Q: What does PBEsol ΔSCF on r2SCAN+rVV10 geometries give for a surface Ru atom (bonded to 9 Ru, and to N and C of the adsorbate; 0.1 Å above the adsorbate-free surface's top heavy atom) beside intact adsorbed imidazole on clean (0001) surface of ruthenium (surface concentration Γ = 0.99 nm⁻²) (remark: its lab check passed, but had no case like this)?
A: The ruthenium 3d5/2 electron binding energy below the Fermi level after calibration against a single experimental peak is 279.83 eV and the ΔEB(Ru 3d5/2) relative to the substrate line is -0.17 eV.